Calculated properties

1. a-LaAlO3, reaction Al-O + H2 → Al-H + H-O of one molecule with one Al-O bond, for cleavage of one typical Al–O bond of length 1.76 Å, Al center bound to 4 O, departing O bound to 2 Al and 1 La, angles at O of 113° and 125° to the bond: PBE0-D3(BJ) on r2SCAN+rVV10 geometries (remark: not checked against measurements; a learned potential made the glass; other bonds change too; the search is unsure in glasses with a metal) energy of the molecule beside the bond before it reacts (relative to the free gas and the empty glass) 0.91 eV
2. diffusion of the pair of substitutional Zn and a vacancy on Al sites along the Σ5 (310)[001] symmetric tilt grain boundary in L12 Al3Sc: PBEsol (remark: not checked against measurements) migration barrier (along [001]) 1.01 eV, migration barrier (along [1-30]) 2.08 eV, migration barrier in the easiest direction minus the bulk's -0.02 eV, migration barrier in the easiest direction minus the bulk's, plus the segregation energy -1.34 eV
3. Al(CH3)3 adsorbed on Al/Ir-terminated IrAl(110) precovered with 7.8 CH3 per nm², 1.02 nm² cell: RPBE//rev-vdW-DF2 (remark: a rough estimate, and no saddle; the path's top lies elsewhere) energy to press the molecule through the layer, relative to the gas 3.64 eV
4. wurtzite CdS (P63mc) with Al on 6.25% of the Cd sites (1.2×10²¹ cm⁻³), periodic array of neutral dopants, at the undoped r2SCAN+rVV10 lattice, no spin-orbit coupling: HSE06 on r2SCAN geometries (remark: not checked against measurements) number of free electrons per dopant 1, computed band gap of the undoped host 2.215 eV
5. hexagonal La2O3, Co substituting for La, total magnetic moment 4 μB for q = 0 and 3 μB for q = -1: r2SCAN (remark: this method missed its lab check) transition level above valence band (0/-1) 1.78 eV, transition level below conduction band (0/-1) 2.45 eV
6. cubic Y2O3 (Ia-3), Sc substituting for Y, at the Y site with 6 O neighbors (average distance 2.28 Å), spin moment 0 μB in the 0 charge state and 1 μB in the -1 charge state: DD-r2SCAN (remark: the host also self-traps holes; such values missed their lab check) vertical emission energy if radiative (hole capture at charge -1) 4.74 eV
7. fluorine in-diffusion at W(100), F areal density 1.2 nm⁻², from the energetically preferred site in the top 2.15 Å to that 2.15–4.3 Å below the surface: BEEF-vdW + harmonic transition-state theory on rescaled rev-vdW-DF2 geometries and vibrations (remark: not checked against measurements) log10 of the rate constant in s⁻¹ (200 °C) 3.4, log10 of the rate constant in s⁻¹ (300 °C) 4.8, log10 of the rate constant in s⁻¹ (400 °C) 5.9
8. a 6-layer stack of WSe2 in AbA BcB AbA BcB CaC AbA stacking, sites lettered from the bottom, anions in capitals: r2SCAN+rVV10 (remark: not checked against measurements) mean electrostatic potential at layer 2's atoms minus layer 1's (from the bottom) -38.9 mV, electron transfer upward from layer 1 to layer 2 1.37 ×10¹² cm⁻², mean electrostatic potential at layer 3's atoms minus layer 2's (from the bottom) 47.1 mV, electron transfer upward from layer 2 to layer 3 -1.49 ×10¹² cm⁻², mean electrostatic potential at layer 4's atoms minus layer 3's (from the bottom) -48.2 mV, electron transfer upward from layer 3 to layer 4 1.48 ×10¹² cm⁻²
9. C_i near the interface of nitrided SiO2 with polar-face 4H-SiC, 5.4 Å into the 4H-SiC from interface 2, the C face, (000-1), of 4H-SiC against nitrided SiO2, bonded to 1 C + 2 Si at charge +2, bonded to 4 Si at charge -2, Fermi level at the VBM of 4H-SiC, against graphite: HISS (remark: one site in one model; not checked against measurements) formation energy (charge +2) 3.86 eV, formation energy (charge +1) 4.74 eV, formation energy (charge 0) 6.41 eV, formation energy (charge -1) 9.58 eV
10. Ge dangling bond (backed by three O) with added O near the interface of GeO2 on Ge(001), a-GeO2 side of interface 2, d = 3.6 Å: r2SCAN (remark: one site in one model; the site was built around H, so may be tight; a lower structure may be missing; the passivant also bonds to other atoms; its rebonding leaves an atom further out short of a bond; not checked against measurements) binding energy (positive if bound) relative to a free O atom (charge -1 before and after) 5.49 eV
11. YAl3N4 (Cm), Pd substituting for Al, ordered alloy, Wyckoff position 2a, coordinated by 4 N at an average distance of 1.95 Å: HSE06 distance from the Pd atom to its nearest neighbour, N (charge -1) 2.08 Å, displacement of the Pd atom from the lattice site (charge -1) 0.05 Å, distance from the Pd atom to its nearest neighbour, N (charge -2) 2.15 Å, displacement of the Pd atom from the lattice site (charge -2) 0.53 Å, distance from the Pd atom to its nearest neighbour, N (charge -3) 2.12 Å, displacement of the Pd atom from the lattice site (charge -3) 0.79 Å
12. reaction Ni(iPr-dad)2* → Ni(iPr-dad)* + iPr-dad* on Ni/Si-terminated NiSi(111) precovered with 7.8 Ni per nm², 1.54 nm² cell, iPr-dad: 1,4-diisopropyl-1,4-diazabutadiene: harmonic transition-state theory on RPBE//rev-vdW-DF2 (remark: DFT didn't follow the whole path; may be too fast, as any rise to the separated fragments isn't counted) log10 of the forward rate constant in s⁻¹ (200 °C) 1.0, log10 of the forward rate constant in s⁻¹ (300 °C) 3.3, log10 of the forward rate constant in s⁻¹ (400 °C) 4.9, log10 of the reaction probability per collision from the gas (300 °C) -15.2
13. amorphous 1:1:2 indium-gallium-zinc oxide, O atom (bonded to 2 In and 2 Zn; to 2 In and 1 Zn without the defect; 3.96 Å from the defect) at an O vacancy holding two H (charge +2; as one H on metal and a hydroxyl; the missing O was bonded to 2 In and 2 Zn; nearest metals Zn at 1.9 Å, In at 2.2 Å, In at 2.5 Å, Zn at 2.6 Å and Ga at 3.3 Å): r2SCAN (remark: such values missed their lab check; a learned potential made the glass) quadrupole coupling C_Q of ¹⁷O 2.02 MHz, field-gradient asymmetry η 0.13
14. MoP (P-6m2), diffusion of interstitial Cl, along the migration path, Cl displaces a host P atom and occupies its site: r2SCAN (remark: not checked against measurements; the small cell strains the saddle, raising its energy; reaching this path from the most stable site may cost more) migration barrier for diffusion along [001] (without zero-point energy) 2.64 eV, migration barrier for diffusion along [001] (with zero-point energy) 2.62 eV
15. Si2H6(ads) → SiH3SiH2(ads) + H(ads) on NbSi2(10-12) (Si termination, Si precoverage 13.7 nm⁻²), lateral cell area: 1.53 nm²: harmonic transition-state theory on RPBE//rev-vdW-DF2 (remark: the layer has a lower arrangement that the search missed) log10 of the backward rate constant in s⁻¹ (300 °C, per site at unit coverages) -2.1, log10 of the reaction probability per collision from the gas (300 °C) -12.4
16. gaseous GaMe(SMe), name: (methanethiolato)(methyl)gallium: binary-encounter-Bethe (BEB) theory on Hartree-Fock orbitals with an ωB97M-V threshold (remark: this method missed its lab check) peak total electron-impact ionization cross section 13.0 Å²